At the HSE06 on r2SCAN+rVV10 geometries level, polar orthorhombic (Pca21) ZrO2 with Ce on 6.25% of the cation sites ((001) film at -2% biaxial strain, one quasi-random Zr30Ce2O64 cell, uniform polarization reversal through the tetragonal structure) shows a calculated band gap (at the transition state) of 4.18 eV.
At the r2SCAN+rVV10 level, the reaction H2O(g) → O(surface) + H2(g) on W(110) slab, initially bare, with O surface coverage of 28.3 atoms per square nanometre (simulation cell with a 0.85 nm² cross-section parallel to the surface) (remark: this method missed its lab check; a rebuilt layer, which a real surface needn't reach) shows an integral reaction energy at this coverage, averaged from zero coverage of -1.02 eV.
According to ωB97X-D3(BJ), gaseous Mg(NMe2)(OH)⁻ (doublet, anion of: (dimethylamido)(hydroxo)magnesium) has an energy of zero-point vibrations of 2.519 eV.
According to RPBE//rev-vdW-DF2, the decomposition of the BN adsorbate to B and N adatoms on ruthenium (0001) (remark: not checked against measurements) has an energy of reaction with all species adsorbed separately of -0.30 eV.
According to r2SCAN+rVV10//rev-vdW-DF2, the dissociation of adsorbed cyclo[C(CH2CH3)(SiH2)CHCHCHCH] into adsorbed EtCp and SiH2 on the Si-terminated (111) surface of CoSi2 (remark: the same calculation in rev-vdW-DF2 missed its lab check) has an activation energy from the adsorbed reactant of 0.46 eV.
At the harmonic transition-state theory on r2SCAN+rVV10//rev-vdW-DF2 level, MoCl5(ads) → MoCl4(ads) + Cl(ads) on the Mo(110) surface (remark: the same calculation in rev-vdW-DF2 missed its lab check on barriers; the path may rise further; it probably has a faster way to split; only an estimate, as no saddle converged; further bonds break past the saddle) shows a log10 of the forward rate coefficient in s⁻¹ at 200 °C of 11.2, a log10 of the forward rate coefficient in s⁻¹ at 300 °C of 11.4, a log10 of the forward rate coefficient in s⁻¹ at 400 °C of 11.5, a 300 °C reverse rate constant per site at unit coverages, log10(k/s⁻¹) of -0.1 and a log10 of the reactive sticking coefficient at 300 °C of 0.0.
At the r2SCAN level, Pt_Al in wurtzite AlN (space group P63mc, hexagonal) (charge state 0, 3 unpaired spins) shows a Pt-N bond length (4 nearest N atoms) of 2.10 Å and a Pt–N stretching force constant for the 4 nearest N neighbors of 6.9 eV/Å².
At the HSE06 level, a Si atom (bonded to 4 C at 1.86 to 1.95 Å; 1.5 Å into the 4H-SiC from the interface at the C face (000-1) of 4H-SiC) in a stack of Al2O3 on 4H-SiC(0001) (remark: one small model of the interface) shows a net charge on Si from ground-state IAO population analysis of 1.03 e.
According to r2SCAN, the Σ7 (321)[-111] symmetric tilt grain boundary in bcc Nb (remark: not checked against measurements) has an ideal work of separation referenced to relaxed pristine surfaces of 3.87 J/m^2 and an ideal brittle fracture energy of the perfect lattice on the GB planes of 4.88 J/m^2.
According to PBE0-D3(BJ)//ωB97X-D3(BJ), the dipolar dissociation (DD) channel e⁻ + SiCl(NH2)3 → Cl⁻ + [Si(NH2)3]⁺ + e⁻ (gas phase) (remark: not checked against measurements) has a thermodynamic energy threshold E_thr at 0 K of 6.90 eV.
At the PBEsol (partly with r2SCAN force constants) + T-matrix and Boltzmann transport level, F_O in rutile GeO2 (space group P42/mnm, tetragonal) (defect charge +1, conc. 1E20 cm-3, w/o free-carrier scattering, directional avg.) (remark: the same calculation in r2SCAN missed its lab check on dopants that give free carriers; the defect's scattering is probably a little low) shows a κ_L (300 K, defect IFC perturbation only) of 41.2 W/mK.
At the ωB97M-V without VV10//ωB97X-D3(BJ) level, gaseous Fe(CO)4(NH3) (name: amminetetracarbonyliron) (remark: not checked against measurements) shows an isotropic static electronic polarizability of 15.3 Å3.
According to r2SCAN, an In atom (with a share of the trapped electrons; neighbours O at 2.09, 2.10, 2.14 and 2.19 Å; nearest metal In at 2.95 Å; 3.92 Å from the defect) at interstitial H (charge -1; as a hydroxyl; nearest metals In at 2.6 Å, In at 2.6 Å, Zn at 2.7 Å, In at 2.7 Å and In at 2.9 Å) in a-In-Zn-O (cation ratio In:Zn = 1:1) (remark: not checked against measurements; a learned potential made the glass; it may ionize in a larger cell; metals trap two of the electrons, and in HSE06 such forms are almost never as stable as charge +1; without the cell's charged background, about 0.2 eV higher per unit of positive charge; with the core hole its sign may differ) has an initial-state chemical shift of the In 1s binding energy from its mean in the defect-free film of 0.45 eV and a defect-induced initial-state shift in the In 1s binding energy of the same atom of -0.07 eV.
At the r2SCAN level, a free-standing 1.7 nm thick (001) film of TiSi2 (space group Fddd, orthorhombic) (axes chosen so that a < b < c, slab of 8 atomic layers, ordered H overlayer adsorbed on top at a coverage of 5.1 nm⁻², at 300 K, current in the [1-10] direction, from atomic-sphere projections) shows a fraction of the ballistic conductance carried by the adsorbed H atoms of 0.2 %, a fraction of the ballistic conductance carried by layer 1 from the top (Ti/Si) of 14.4 %, a fraction of the ballistic conductance carried by layer 2 from the top (Ti/Si) of 10.8 %, a fraction of the ballistic conductance carried by layer 3 from the top (Ti/Si) of 11.0 %, a fraction of the ballistic conductance carried by layer 4 from the top (Ti/Si) of 10.8 % and a fraction of the ballistic conductance carried by layer 5 from the top (Ti/Si) of 10.9 %.
According to HSE06 on r2SCAN geometries, an O atom (bonded to 1 In, 1 Ga and 2 Zn; 3.34 Å from the defect) at an O vacancy holding two H (charge 0; as two H on metals; the missing O was bonded to 1 In and 3 Zn; nearest metals Zn at 1.9 Å, Zn at 2.1 Å, Zn at 2.3 Å, In at 2.6 Å and Zn at 3.1 Å) in non-crystalline In–Ga–Zn oxide with [In]:[Ga]:[Zn] = 1:1:4 (remark: such values missed their lab check; a learned potential made the glass) has a C_Q (e²qQ/h) of ¹⁷O of -2.06 MHz.
At the r2SCAN-D4//ωB97X-D3(BJ) level, gaseous B(NH2) (name: amidoboron) (remark: this method's mean absolute error is over its lab check's limit) shows a vertical ionisation energy (VIE) of 8.71 eV.
According to r2SCAN, a Ge dangling bond (backed by three Ge) with added F near the interface of SiO2 on Ge(001) (0.7 Å into the Ge from interface 1) (remark: one site in one model; the site was built around H, so may be tight; a lower structure may be missing; not checked against measurements) has an energy released on binding a free F atom, with the defect in charge state 0 both before and after of 4.70 eV, a binding energy referenced to a single F atom in vacuum (p-type limit with E_F at the Ge VBM, positive for exothermic binding) of 4.44 eV, a binding energy referenced to a single F atom in vacuum (Fermi level midway between the Ge VBM and CBM, positive for exothermic binding) of 4.31 eV and an energy gained on binding a free fluorine atom when the Fermi level lies at the conduction band minimum of germanium of 4.18 eV.
According to optB88-vdW//rev-vdW-DF2, the reaction Rh(acac)(CO)* → Rh(acac)* + CO* on Al/Rh-terminated RhAl(110) (acac: acetylacetonate) (remark: the same calculation in rev-vdW-DF2 missed its lab check; an earlier saddle may be higher) has an activation energy from the adsorbed reactant of 0.46 eV.
According to HSE06 ΔSCF on r2SCAN geometries, an In atom (neighbours O at 2.07, 2.13, 2.19, 2.22, 2.25 and 2.36 Å; nearest metal Ga at 3.17 Å; 2.63 Å from the defect) at interstitial H (charge +1; as a hydroxyl; nearest metals Zn at 2.4 Å, In at 2.6 Å, In at 2.7 Å, In at 2.8 Å and In at 2.8 Å) in a-InGaZnO4 (cooling rate 3 K/ps) (remark: not checked against measurements; a learned potential made the glass; without the cell's charged background, about 0.2 eV higher per unit of positive charge) has an In 3d core-level binding energy shift relative to the In average in the defect-free film of -0.08 eV.
At the HSE06 ΔSCF on r2SCAN+rVV10 geometries level, a surface Hf atom (bonded to 6 O, and to N of the adsorbate; 1.5 Å below the adsorbate-free surface's top heavy atom) beside intact adsorbed SiMe2(NMe2)2 on hydroxylated monoclinic HfO2(-111) surface (2.3 terminal OH/nm², 2.3 bridging OH/nm²) (coverage = 0.76/nm2) (remark: its lab check passed, but had no case like this; its calibration, in a metal, may not carry over; less sure for a transition metal in a compound) shows a Hf 4f7/2 binding energy (referenced to the vacuum level of the adsorbate-free surface, calibrated to one measured line) of 21.58 eV.
At the LAK on r2SCAN geometries level, a Zn atom (neighbours O at 1.89, 1.94, 1.99 and 2.02 Å; nearest metal Ga at 3.05 Å; 3.98 Å from the defect) at an O vacancy (charge +2; the missing O was bonded to 3 In and 1 Zn; nearest metals Zn at 2.1 Å, In at 2.5 Å, In at 2.8 Å, In at 2.9 Å and Zn at 3.2 Å) in non-crystalline In–Ga–Zn oxide with [In]:[Ga]:[Zn] = 5:1:3 (remark: such values missed their lab check; a learned potential made the glass; includes a lasting rearrangement of the glass; the sign means little, as η is near 1) shows a C_Q(⁶⁷Zn) of -18.7 MHz and an EFG asymmetry parameter η of 0.94.
At the rev-vdW-DF2 on r2SCAN+rVV10 geometries level, the reaction Si-O + HBr → Si-Br + H-O of one molecule with one Si-O bond in organosilicate glass (SiCOH) with one methyl group to each Si (modelled as Si22C22O33H66) (mean over 3 typical bonds) (remark: barely checked against measurements; the glass is a bond-switching model; probably about 0.2 eV too low, to judge by coupled cluster on molecules) shows a transition-state energy relative to the gas-phase molecule and pristine glass of 1.15 eV and a barrier to reaction from the molecule's energetically most favourable state beside the bond of 1.26 eV.
According to ωB97X-D3(BJ), gaseous WO2 (remark: spin-contaminated) has a μ_tot of 3.84 D.
According to rev-vdW-DF2//r2SCAN+rVV10, the reaction O-H* + SiH3(NiPr2) → O-SiH2(NiPr2)* + H2 (SiH3(NiPr2) = (diisopropylamino)silane) on amorphous SiO2 with 4.1 OH per nm² (1.45 nm² cell) (remark: r2SCAN+rVV10 missed its lab check on barriers; one patch of a glass that a learned potential made; the adsorbed and transition states count from slightly different forms of the surface; the slab has a lower form) has an activation energy from the adsorbed state of 1.51 eV.